DFT-HSE06 run on zinc-blende TiC (F-43m), (110) surface, 8.3 Å film (remark: doubtful: the step to a band edge, which was taken from another method's bands, may not hold here) finished: computed direct gap Eg,dir = 0.909 eV